First-principles data

Calculations on an O vacancy with added 2 H near the interface of amorphous Al2O3 on ZnO(11-20) (0.5 Å into the ZnO from interface 1) with DFT-r2SCAN (remark: one site in one model; this method missed its lab check) yield an O-H bond length, charge state +2 of 1.009 Å, a harmonic O-H stretch frequency at charge +2 of 2871 1/cm, an anharmonically corrected O-H stretching frequency, q = +2 of 2380 1/cm, a harmonic O-D stretch wavenumber at charge state +2 of 2090 1/cm and an anharmonically corrected O-D stretch wavenumber for charge state +2 of 1843 1/cm.
With DFT-r2SCAN, we obtain for an O vacancy with added H and F near the interface of amorphous Al2O3 on β-Ga2O3(-201) (1.1 Å inside β-phase Ga<sub>2</sub>O<sub>3</sub> from interface #1) (remark: one site in one model; its depth differs with its charge; this method missed its lab check) an O-H bond length, charge state +2 of 0.971 Å, a harmonic O-H stretch frequency at charge +2 of 3626 1/cm, an anharmonically corrected O-H stretching frequency, q = +2 of 3424 1/cm, a harmonic O-D stretch wavenumber at charge state +2 of 2639 1/cm and an anharmonically corrected O-D stretch wavenumber for charge state +2 of 2532 1/cm.